Computed values

According to LC-ωPBE-D3(BJ)/SMD//B3LYP-D4, the reaction in which H$_{2}$O$_{2}$ in water oxidizes the indium–phosphorus bond of the InP model cluster In(OH)$_{2}$(H$_{2}$O)-PH$_{2}$ (multistep oxidation pathway, [etchant] = 1 M, without additional explicit water) (remark: this method missed its lab check; B3LYP-D4 and ωB97M-V disagree, so the saddle may be misplaced; the metal has fewer neighbors than in many solids, so may react far more easily than its film; the metal may hold too few waters; ωB97M-V's barriers on metals are below measured ones) has a Gibbs energy barrier at 25 °C (largest rise from the reactants or any minimum reached first) of 144.1 kJ/mol and a log10 of the Eyring rate per bond in s⁻¹ (25 °C, 1 mol/L of etchant) of -12.4.

According to DD-r2SCAN, interstitial H in zincblende GaP [F$\bar{4}$3m, cubic] (total magnetization (μB): 1 for q = 0, 0 for q = -1, metastable minimum for q = -1) (remark: one charge is never the lowest (negative U)) has a transition level above valence band (0/-1) of 1.67 eV and a transition level below conduction band (0/-1) of 0.68 eV.

At the PW6B95-D3(BJ) on a saddle from the learned potential OrbMol-v2 level, the protonolysis reaction NbI$_{5}$ + HN(CH$_{3}$)$_{2}$ → Nb(N(CH$_{3}$)$_{2}$)I4 + HI in the gas phase (remark: not checked against measurements; DFT didn't confirm this saddle) shows a transition-state electronic energy relative to the separated reactants (singlet path, step 1 of 2) of 4.2 kJ/mol.

According to transition-state theory on HSE06-D3(BJ)//r2SCAN+rVV10, the reaction Ga(C2H5)3(g) → Ga(C2H5)2* + C2H5* (dissociative adsorption; Ga(C2H5)2 goes to the In adatom and C2H5 to the In rest atom) at an adatom and the nearest rest atom (bare In and bare In) on bare InN(0001)-2×2 surface with In adatoms (periodic surface cell, 1.30 nm²) (remark: r2SCAN+rVV10 missed its lab check on barriers; a barrierless path may exist; a lower path may exist) has a log10 of the rate constant of crossing the barrier in s⁻¹ (from the adsorbed state, 400 °C) of 11.2, a log10 of the rate constant of crossing the barrier in s⁻¹ (from the adsorbed state, 550 °C) of 11.5 and a log10 of the rate constant of crossing the barrier in s⁻¹ (from the adsorbed state, 700 °C) of 11.7.

According to PBEsol on HSE06 geometries, an O-on-N antisite defect adjacent to Al on the Si site in sinoite (Si$_{2}$N$_{2}$O) (charge -1, spin 1/2, about C1 symmetry, nucleus: Si with 1 O at 1.62 Å and 2 N at 1.74 to 1.75 Å, with the most spin) (remark: this charge is never the stable one; the isotropic part lacks core polarization) has an isotropic ²⁹Si hyperfine coupling a of -882 MHz and an axial ²⁹Si hyperfine coupling b (A∥ = a + 2b) of -55.1 MHz.

At the PBEsol on HSE06 geometries level, Ga on Al's site next to N on O's site in alpha-Al2O3 [R-3c] (charge 0, spin 1/2, about C1 symmetry, nucleus: Ga with 1 N at 1.89 Å and 5 O at 1.90 to 2.09 Å, part of the defect, 1.89 Å from the atom with the most spin) shows a quadrupole coupling eQVzz/h of ⁶⁹Ga of -24.1 MHz and a net spin on the atom (in its Voronoi cell) of 0.004 electrons.

At the HSE06 hybrid DFT level, interstitial Ar in Al$_{2}$SbAs [P$\bar{4}$m2, tetragonal] (alloy with an ordered atomic arrangement) (remark: the carriers may be the host's own; a charge may not be stable; a lower state may be missing; a further charge may be stable; this method missed its lab check) shows a highest stable charge of 2 e and a lowest stable charge of 0.00 e.

According to RPBE on rescaled r2SCAN geometries, the Al-O pair (Al on W's site and interstitial O) in W [Im$\bar{3}$m, cubic] (3.64 Å pair in a 108-site cell, 1 host atom common to both first shells, O–W coordination number 4) (remark: not checked against measurements; the interaction reaches far, so further shells and periodic images may matter) has a binding energy (positive if they attract) of 0.033 eV.

According to HSE06 on r2SCAN geometries, a Ga atom (bonded to 5 O; 3.74 Å from the defect) at an O vacancy (charge 0; the missing O was bonded to 3 In and 1 Ga; nearest metals Ga at 1.8 Å, In at 2.0 Å, In at 2.0 Å, In at 2.8 Å and In at 3.6 Å) in amorphous In-Ga oxide (In:Ga = 1:2) (remark: such values missed their lab check; a learned potential made the glass) has a quadrupole coupling C_Q of ⁷¹Ga of 19.4 MHz.

According to harmonic transition-state theory on RPBE//rev-vdW-DF2, the reaction H2* + Cl* → HCl* + H* on Si-terminated C54-TiSi2(111) precovered with 10.3 Cl per nm² (cell cross-section 1.36 nm^2) (remark: the surface itself rearranges; the layer rearranges into a lower form than its reference; an adsorbed state may be short-lived; the layer has a lower arrangement that the search missed; the barrier may be far too high, as the path may not begin at the reactant's lowest pose; may include a further rebuilding of the surface; a lower path, on which other bonds change too, may exist) has a log10 of the forward rate constant in s⁻¹ (200 °C, per site at unit coverages) of -9.1, a log10 of the forward rate constant in s⁻¹ (300 °C, per site at unit coverages) of -5.9, a log10 of the forward rate constant in s⁻¹ (400 °C, per site at unit coverages) of -3.6 and a log10 of the backward rate constant in s⁻¹ (300 °C, per site at unit coverages) of -5.6.

At the binary-encounter-Bethe (BEB) theory on G0W0 levels//ωB97X-D3(BJ) level, gaseous MoI4 (name: molybdenum tetraiodide) (remark: not checked against measurements) shows an electron-impact ionization rate coefficient (Maxwellian electrons, kT = 2 eV) of 1.6e-15 m³/s, an electron-impact ionization rate coefficient (Maxwellian electrons, kT = 3 eV) of 1.1e-14 m³/s, an electron-impact ionization rate coefficient (Maxwellian electrons, kT = 5 eV) of 6.1e-14 m³/s and an electron-impact ionization rate coefficient (Maxwellian electrons, kT = 10 eV) of 2.6e-13 m³/s.

At the DLPNO-CCSD(T)/CBS//B3LYP-D4 plus ωB97M-V/SMD solvation with no outer waters level, the aqueous equilibrium [Ge(H2O)4]²⁺ + C3H2O4²⁻ ⇌ [Ge(C3H2O4)(H2O)] + 3 H2O (ligand, in any protonation state: malonate) (remark: the same calculation in ωB97M-V/SMD missed its lab check; the method's mean absolute error on like measurements is 9.5 log units) shows a log10 of the binding constant at 25 °C of 31.8.

According to RPBE//rev-vdW-DF2, SiH2CH3 adsorbed on Ni/Si-terminated NiSi(111) precovered with 1.9 dmap per nm² (1.54 nm² cell, dmap: 1-dimethylamino-2-propoxide) (remark: the same calculation in rev-vdW-DF2 missed its lab check on clean surfaces; the layer has a lower arrangement that the search missed; the clean surface's cell may differ in width) has a change in adsorption energy from the clean surface (positive if weaker) of 0.00 eV.

At the DFT (PBEsol) level, a Si adatom on Rh(111) shows a distance to the nearest Rh atom (at the easiest hop's saddle) of 2.24 Å, a height above the clean surface's outermost atom (at the easiest hop's saddle) of 1.75 Å, a Bader charge (at the easiest hop's saddle) of 0.82 e and a magnitude of its Hirshfeld spin moment (at the easiest hop's saddle) of 0.00 μB.

At the DD-PBE0 on HSE06 geometries level, N on the O site adjacent to Hf on the Zr site in monoclinic ZrO$_{2}$ (charge 0, spin 1/2, on the O site with 3 Zr at a mean 2.09 Å, about C1 symmetry, nucleus: Zr with 6 O at 2.07 to 2.28 Å and 1 N at 2.12 Å, 2.12 Å from the atom with the most spin) (remark: this charge is never the stable one; the isotropic part lacks core polarization) shows an axial ⁹¹Zr hyperfine coupling b (A∥ = a + 2b) of -1.86 MHz.

According to r2SCAN+rVV10, one triplet O2 molecule in amorphous Ta3N5 (at one cell's lowest site, centred 2.54 Å from the nearest atom of the undisturbed glass, closest contact O to Ta 2.36 Å, at rest) (remark: a learned potential made the glass; bonds of the glass change; the search can miss sites where the gas takes an electron or reacts; for the intact gas, which may also react with the glass; the gas is partly an ion, which semilocal DFT favours; some of the gas's spin passes to the glass) has a harmonic wavenumber of the guest with the glass held still (highest mode) of 1350 cm-1, a harmonic wavenumber of the guest with the glass held still (2nd highest mode) of 340 cm-1, a harmonic wavenumber of the guest with the glass held still (3rd highest mode) of 240 cm-1, a harmonic wavenumber of the guest with the glass held still (4th highest mode) of 220 cm-1, a harmonic wavenumber of the guest with the glass held still (5th highest mode) of 190 cm-1 and a harmonic wavenumber of the guest with the glass held still (6th highest mode) of 130 cm-1.

At the r2SCAN+rVV10 level, wurtzite GaN with Cr on 8.33% of the cation sites (stress-free, one quasi-random Ga44Cr4N48 cell, uniform polarization reversal through the layered hexagonal structure) shows a volume per cation site (at the transition state) of 22.10 Å³, a c/a ratio (at the transition state) of 1.390 and a theoretical band gap (at the transition state) of 1.01 eV.

At the DD-RSH-CAM level, Ta on Ti's site in rhombohedral BaTiO3 [R3m] shows a distance from the Ta atom to its nearest neighbour, O (charge +1) of 1.93 Å, a displacement of the Ta atom from the lattice site (charge +1) of 0.13 Å, a distance from the Ta atom to its nearest neighbour, O (charge 0) of 1.94 Å and a displacement of the Ta atom from the lattice site (charge 0) of 0.13 Å.

According to r2SCAN molecular dynamics, the recoil ejection of O from the surface of initially bare Al(111), then modified (added O: 4.8 per nm²) (kick along the outward normal to the O atom, which has 3 O-Al bonds to the surface and lies 0.01 Å below the highest atom, 0.83 nm² cell at 0 K, one trajectory after a recoil of 9.763 eV) has a greatest force pulling the O back of 5.21 eV/Å, a rise of the O at the greatest force of 0.89 Å, an angle of its flight from the normal (as the O comes clear) of 35 degrees, a kinetic energy of its lateral motion (as the O comes clear) of 0.11 eV, a kinetic energy of the slab (as the O comes clear) of 0.36 eV and a largest displacement in the slab (as the O comes clear) of 1.70 Å.

According to RPBE on r2SCAN geometries, dissolved Ru in NbAl$_{3}$ [I4/mmm, tetragonal] (chemical potentials bounded by the elemental phases or spontaneous vacancy formation, competing compounds not considered) (remark: the same calculation in r2SCAN missed its lab check; this route is in doubt) has an equilibrium activation energy of diffusion by Al vacancies, from its most stable site (Nb-rich) of 2.64 eV and an equilibrium activation energy of diffusion by Al vacancies, from its most stable site (Al-rich) of 5.38 eV.

According to RPBE//rev-vdW-DF2, the reaction Cu(Me-amd)* → Cu(CH3NC(CH3)NCH2)* + H* on Al-terminated θ-CuAl2(001) precovered with 2.7 CH3CH(CH2)CH3 per nm² (1.46 nm² cell, Me-amd: N,N'-dimethylacetamidinate) (remark: the surface itself rearranges; the layer rearranges into a higher form than its reference, and a lower one may exist; the search may have missed a lower arrangement of the layer) has an activation barrier from the adsorbed reactant of 1.45 eV, an energy of the transition state relative to the gas-phase reactant of -1.03 eV and an energy of the transition state less that on the clean surface, both relative to the gas of 1.08 eV.

At the HSE06 on r2SCAN+rVV10 geometries level, zinc blende GaN co-doped with 12.5% Be and 12.5% Si on the cation sites (cell and ions relaxed to zero stress, single Ga$_{36}$Be$_{6}$Si$_{6}$N$_{48}$ SQS cell) (remark: this method missed its lab check) shows a theoretical band gap (counting any defect levels) of 3.55 eV.

At the G0W0@ωB97X-D3(BJ)//ωB97X-D3(BJ) level, gaseous BF2Br (name: bromodifluoroborane) shows a binding energy of occupied level 7 (counted from the highest, with levels of like energy grouped) of 19.5 eV.

According to B2GP-PLYP-D3(BJ)//ωB97X-D3(BJ), the gas-phase dissociative ionization e⁻ + YCp2(SH) → YCp(SH)⁺ + Cp + 2 e⁻ (remark: not checked against measurements) has a thermochemical threshold energy at 0 K of 10.27 eV.

According to RPBE on r2SCAN geometries, Re on the Al site in Mo$_{3}$Al [Pm$\bar{3}$n, cubic] (chemical potentials bounded by the elemental phases or spontaneous vacancy formation, competing compounds not considered) (remark: not checked against measurements) has a solution energy (Mo-rich, Re from bulk Re) of 0.56 eV and a solution energy (Al-rich, Re from bulk Re) of 1.48 eV.

At the r2SCAN meta-GGA level, $\mathrm{Cl_{i}}$ migration in WSi$_{2}$ [I4/mmm, tetragonal] (transition state (highest barrier) for (001) in-plane diffusion, Cl surrounded by 2 Si and 3 W, host Si off its lattice positions) shows a shortest Cl-Si distance of 2.10 Å, a shortest Cl-W distance of 2.16 Å, a distance of Cl from the nearest ideal Si site (a vacated one) of 1.44 Å and a length of Cl's hop of 1.18 Å.

At the r2SCAN+rVV10 level, a free-standing (011) slab of monoclinic (P21/c) Hf$_{0.5}$Zr$_{0.5}$O$_{2}$ with 8 cation layers (ordering: alternating Hf/Zr planes, added O (as peroxide): 3 per face per cell, cell area: 38 Å²) (remark: the same calculation in HSE06 missed its lab check; the k-mesh can miss a band edge) shows an ionisation energy (from the bulk band edge, face with the higher vacuum level) of 8.47 eV and an ionisation energy (from the bulk band edge, face with the lower vacuum level) of 7.69 eV.

At the r2SCAN+rVV10 level, the etch step HBr(g) → Br (on 1 Y) + H (on 1 O) (HBr splitting its H-Br bond, starting over Y and O) on F-terminated bixbyite Y$_{2}$O$_{3}$(111) (9.3 F nm⁻²) (1.94 nm^2 surface supercell) (remark: not checked against measurements; no saddle was found; the surface has many forms, and lower ones may exist) shows an activation barrier (from the start of the path) of 0.00 eV.

According to harmonic transition-state theory on rev-vdW-DF2, CO* decomposition to C* and O* over fluorine-covered Mo(110) (10.7 F adatoms per nm²) (cell cross-section 1.12 nm^2) (remark: this method missed its lab check on clean surfaces' barriers; the layer has a lower arrangement that the search missed) has a log10 of the backward rate constant in s⁻¹ (300 °C, per site at unit coverages) of -12.0.

According to HSE06 (partly with r2SCAN force constants) + T-matrix and Boltzmann transport, Cr on Ga's site in α-Ga2O3 [R-3c] (neutral, 3 unpaired electrons, 1e20 defects/cm³, averaged over directions) (remark: the same calculation in r2SCAN missed its lab check; leaves out scattering by the defect's spin or reorientation) has a reduction of the lattice thermal conductivity at 300 K of 1.9 % and an added thermal resistivity at 300 K of 1.3 m K/kW.

At the transition-state theory on rev-vdW-DF2//r2SCAN+rVV10 level, the reaction O-VO(OiPr)2* + H2O → O-VO(OH)(OiPr)* + iPrOH (co-reactant's ligand exchange; following O-H* + VO(OiPr)3 → O-VO(OiPr)2* + iPrOH; the grafted V is bonded to one O of the surface) on α-cristobalite SiO$_{2}$(101) surface with a single-silanol density of 4.9 nm⁻² (periodic surface cell, 1.63 nm²) (remark: r2SCAN+rVV10 missed its lab check on barriers; the products lie above the transition state; the reference surface relaxed to a lower form) shows a log10 of the rate of crossing the barrier in s⁻¹ (from the gas at 1 Torr, per free site, 100 °C) of 0.5, a log10 of the rate of crossing the barrier in s⁻¹ (from the gas at 1 Torr, per free site, 200 °C) of 0.5, a log10 of the rate of crossing the barrier in s⁻¹ (from the gas at 1 Torr, per free site, 300 °C) of 0.5, a log10 of the rate of crossing the barrier in s⁻¹ (from the gas at 1 Torr, per free site, 400 °C) of 0.6, a log10 of the rate constant of crossing the barrier in s⁻¹ (from the adsorbed state, 100 °C) of 3.4 and a log10 of the rate constant of crossing the barrier in s⁻¹ (from the adsorbed state, 200 °C) of 5.1.

According to TASK, B on Si's site near the interface of pseudomorphic Si0.75Ge0.25 on Si(001) (distance from interface 1 into the Si$_{0.75}$Ge$_{0.25}$: 0.7 Å) (remark: one site in one model; shallow levels aren't counted) has a stable charge across the gap of Si0.75Ge0.25 of -1 e.